First-principles data

With r2SCAN+rVV10//rev-vdW-DF2, we obtain for CH₂CCHCCH on Mo(110) (remark: the same calculation in rev-vdW-DF2 missed its lab check on binding energies) a harmonic free energy of adsorption at 10 Pa (200 °C) of -5.02 eV, a harmonic free energy of adsorption at 10 Pa (300 °C) of -4.69 eV and a harmonic free energy of adsorption at 10 Pa (400 °C) of -4.37 eV. With optB88-vdW//rev-vdW-DF2, we obtain for WI3 adsorbed on W(110) (remark: the same calculation in rev-vdW-DF2 missed its lab check on binding energies; a bond is so stretched that an adsorbate may be little more than its pieces; some starts fell apart, so it may be short-lived) a harmonic free energy of adsorption at 10 Pa (200 °C) of -5.69 eV, a harmonic free energy of adsorption at 10 Pa (300 °C) of -5.39 eV and a harmonic free energy of adsorption at 10 Pa (400 °C) of -5.10 eV. Calculations on CH2CHI adsorbed on Ir(111) with r2SCAN+rVV10//rev-vdW-DF2 (remark: the same calculation in rev-vdW-DF2 missed its lab check on binding energies; some starts fell apart, so it may be short-lived) yield a harmonic free energy of adsorption at 10 Pa (200 °C) of -0.85 eV, a harmonic free energy of adsorption at 10 Pa (300 °C) of -0.57 eV and a harmonic free energy of adsorption at 10 Pa (400 °C) of -0.30 eV. With r2SCAN+rVV10//rev-vdW-DF2, we obtain for MoF₄ adsorbed on the Si-terminated (112) surface of tetragonal MoSi₂ (remark: the same calculation in rev-vdW-DF2 missed its lab check on binding energies; some starts fell apart, so it may be short-lived) a harmonic free energy of adsorption at 10 Pa (200 °C) of -1.89 eV, a harmonic free energy of adsorption at 10 Pa (300 °C) of -1.60 eV and a harmonic free energy of adsorption at 10 Pa (400 °C) of -1.31 eV. With optB88-vdW//rev-vdW-DF2, we obtain for Al(CH₃)F₂ on Rh(111) (remark: the same calculation in rev-vdW-DF2 missed its lab check on binding energies; some starts fell apart, so it may be short-lived) a harmonic free energy of adsorption at 10 Pa (200 °C) of 0.01 eV, a harmonic free energy of adsorption at 10 Pa (300 °C) of 0.26 eV and a harmonic free energy of adsorption at 10 Pa (400 °C) of 0.51 eV. Calculations on SiCl₃I adspecies on the Si termination of C54 TiSi₂(111) with rev-vdW-DF2 (remark: this method missed its lab check on binding energies) yield a harmonic free energy of adsorption at 10 Pa (200 °C) of 0.82 eV, a harmonic free energy of adsorption at 10 Pa (300 °C) of 1.07 eV and a harmonic free energy of adsorption at 10 Pa (400 °C) of 1.32 eV. With r2SCAN+rVV10//rev-vdW-DF2, we obtain for c-C(CH₂CH₃)CH₂CH₂CH₂CH₂CH/Ru(0001) (remark: the same calculation in rev-vdW-DF2 missed its lab check on binding energies) a harmonic free energy of adsorption at 10 Pa (200 °C) of -0.64 eV, a harmonic free energy of adsorption at 10 Pa (300 °C) of -0.35 eV and a harmonic free energy of adsorption at 10 Pa (400 °C) of -0.07 eV. With rev-vdW-DF2, we obtain for SiH3N(CH3)2 adsorbed on Si-terminated tetragonal WSi2(112) (remark: this method missed its lab check on binding energies) a harmonic free energy of adsorption at 10 Pa (200 °C) of 0.10 eV, a harmonic free energy of adsorption at 10 Pa (300 °C) of 0.37 eV and a harmonic free energy of adsorption at 10 Pa (400 °C) of 0.65 eV. Calculations on Ni/Si-terminated NiSi(111) with adsorbed CH₂C(NH₂)NH₂ with RPBE//rev-vdW-DF2 (remark: the same calculation in rev-vdW-DF2 missed its lab check on binding energies) yield a harmonic free energy of adsorption at 10 Pa (200 °C) of 0.28 eV, a harmonic free energy of adsorption at 10 Pa (300 °C) of 0.57 eV and a harmonic free energy of adsorption at 10 Pa (400 °C) of 0.85 eV. With rev-vdW-DF2, we obtain for Al(N(CH3)2)2Cp adsorbed on Al-terminated Al3Ti(110) (remark: this method missed its lab check on binding energies) a harmonic free energy of adsorption at 10 Pa (200 °C) of -1.03 eV, a harmonic free energy of adsorption at 10 Pa (300 °C) of -0.69 eV and a harmonic free energy of adsorption at 10 Pa (400 °C) of -0.35 eV.